Computed values

HLE17 predicts that the Br_O defect in β-cristobalite silicon dioxide in I-42d, No. 122 (substitution level 1/16) has a total magnetic moment per cell of 1.001 μ_B and a largest single-site spin moment (m_max) of 0.221 μ_B.
PBEsol predicts that the (010) ordered In0.2Al0.8As0.4Sb0.6 surface in Cm, No. 8 (thickness t = 6.4 Å) has an E_surf of 0.6 J m⁻².